When InAl3N4(010) surface (Cm, no. 8) (8.0 Å film) is calculated with DFT-PBEsol, the conduction band minimum below the vacuum level is 3.9 eV.

We ran DFT-PBEsol on PdNi2(11-20) surface (P-3m1, no. 164) (3.9 Å film) and found that its work function Φ is 4.7 eV.

When Ba2PtH6 (Cmce, no. 64) is calculated with DFT-PBEsol, the formation enthalpy is -0.6 eV/atom.

We ran SevenNet-l3i5 (machine-learned potential) on Ta3NbO10 (Cm, no. 8) and found that its enthalpy of mixing ΔH_mix from the Cmmm end members Ta2O5 and Nb2O5 is -0.619 meV per atom.

When Au3Cu(111) surface (Pm-3m, no. 221) (6.9 Å film) is calculated with SCAN, the calculated band gap is 0.0 eV. Experimentally, bulk Au3Cu (ordered L1_2, Pm-3m) has a band gap of 0 eV (metallic, no gap).

We ran DFT-PBE on Zr2PbSiO8 (I-4m2, no. 119) and found that its atomic volume is 13 Å³ per atom.

We ran DFT-PBEsol on ScGaO3 (R3c) and found that its mean high-frequency relative permittivity is 4.671, its directionally averaged long-wavelength refractive index is 2.161 and its ne − no is -0.053.

We ran WC on TiNbO4(100) surface (I-4m2, no. 119) (5.9 Å film) and found that its net magnetic moment μ is 0.1 μ_B/atom.